DFT results

otherwise H-passivated Si(110) surface, reaction Si4H10(g) → Si2H5* + Si2H5* (dissociative adsorption) at two bonded surface atoms (bare Si and bare Si), A = 1.25 nm² per surface cell by r2SCAN+rVV10 (remark: crowded by its periodic images) -> Si-Si distance at the transition state (a bond that the reaction forms, shorter of two) 2.53 Å, Si-Si distance at the transition state (a bond that the reaction forms, longer of two) 2.55 Å, Si-Si distance at the transition state (a bond that the reaction breaks) 2.54 Å, lower bound on the transition state's imaginary frequency 227 cm-1